Calculated properties

formula  symmetry  system  functional  result
CoAl3O6  P2  -  r2SCAN  calculated Eg 2.01 eV
solid solution of 50 mol% GaSb in GaAs, Cd-doped at a level of 10^18.43 cm⁻³, after growth at 500 °C with anion share 0.06  -  -  HSE (33% exact exchange) defect and phase energies with PBEsol corrections in mass action  log₁₀(solubility/cm⁻³) 17.78; supersaturation expressed as a chemical potential difference 0.202 eV
TlTcO₄Cl₂  Fmm2  -  r2SCAN+rVV10  ΔEf -1.15 eV per atom
Ca3Cu2Si2  Immm  -  r2SCAN  crystal density 3.21 g/cc; formation energy ΔEcp relative to the most competing phases 36 meV/atom; cohesion energy 3.73 eV per atom; density of states at the Fermi energy 0.48 per eV per atom
NV⁻ in 3C-SiC with cap Ge at (+1, +1, 0)% strain, 1.8% ¹³C and 1.8% ²⁹Si  -  -  r2SCAN hyperfine tensors in a cluster-correlation expansion  T2* 0.913 µs; spin-echo decoherence time T2 1.81 ms
MgPt₂  Fd3̄m  -  LDA  ΔEf -0.52 eV per atom
RhGeTe  Pbca  (001) slab  RPBE  adsorption energy of atomic oxygen at the GGA-RPBE level 1.27 eV; CO adsorption energy (RPBE) -1.14 eV; ΔE(*O) − ΔE(*CO) (GGA-RPBE) 2.41 eV
Cl–Si(O)–Si–H dimer configuration at strain ε = +0.5%  -  -  Quantum ESPRESSO (PBE, equivalent core)  left-atom Si 2p BE shift 1.23 eV; Si(2p) core-electron binding energy shift at the right atom 0.02 eV